{"formula": "cubic N6WZr3", "sg": "Ia-3, no. 206", "xc": "G0W0@r²SCAN, before the exciton", "calculated G₀W₀ quasiparticle gap (excitonic effects neglected) [eV]": 1.69}
{"formula": "orthorhombic HgS3Zn2", "sg": "Fdd2, no. 43", "xc": "G0W0@r²SCAN, before the exciton", "calculated G₀W₀ quasiparticle gap (excitonic effects neglected) [eV]": 2.31}
{"formula": "triclinic C13H9N5Cl2", "sg": "P-1, no. 2", "xc": "G0W0@r²SCAN, before the exciton", "calculated G₀W₀ quasiparticle gap (excitonic effects neglected) [eV]": 5.53}
{"formula": "Ba3Sr4O7", "sg": "C2/m", "xc": "G0W0@r²SCAN, before the exciton", "calculated G₀W₀ quasiparticle gap (excitonic effects neglected) [eV]": 4.77}
{"formula": "orthorhombic CaHfO3", "sg": "Pnma, no. 62", "xc": "G0W0@r²SCAN, before the exciton", "calculated G₀W₀ quasiparticle gap (excitonic effects neglected) [eV]": 6.89}
{"formula": "triclinic KS3Sn", "sg": "P-1, no. 2", "xc": "G0W0@r²SCAN, before the exciton", "calculated G₀W₀ quasiparticle gap (excitonic effects neglected) [eV]": 2.82}
{"formula": "tetragonal F6Rb3Y", "sg": "I4/mmm, no. 139", "xc": "G0W0@r²SCAN, before the exciton", "calculated G₀W₀ quasiparticle gap (excitonic effects neglected) [eV]": 9.38}
{"formula": "NbBO4", "sg": "I41/amd", "xc": "G0W0@r²SCAN, before the exciton", "calculated G₀W₀ quasiparticle gap (excitonic effects neglected) [eV]": 4.35}